{"compound": "CuMg4Al9Si9O36", "space_group": "P2", "method": "r2SCAN", "bulk elastic modulus [GPa]": 128}
{"compound": "Ag2CdSiSeS3", "space_group": "Cm", "method": "r2SCAN", "bulk elastic modulus [GPa]": 59}
{"compound": "RbC3O3", "space_group": "C2/m", "method": "r2SCAN", "bulk elastic modulus [GPa]": 25}
{"compound": "Nb3V2B6", "space_group": "Cmmm", "method": "r2SCAN", "bulk elastic modulus [GPa]": 281}